HISS predicts that a Si dangling bond (backed by three C) with added OH near the interface of Al2O3 on 4H-SiC(0001) (0.9 Å into the 4H-SiC from interface 1, the Si face, (0001), of 4H-SiC against Al2O3) (remark: one site in one model; shallow levels aren't counted; a lower structure may be missing; the passivant also bonds to other atoms; its depth differs with its charge) has a stable charge state q for all Fermi levels in the 4H-SiC gap of 0.00 e.

TASK gives carbon substituted for silicon near the interface of SiO2 with the (1-100) face of 4H-SiC (2.7 Å into the amorphous SiO2 from interface 1, at a site bonded to 4 O) (remark: one site in one model; shallow levels aren't counted) a stable charge state q for all Fermi levels in the 4H-SiC gap of 0.00 e.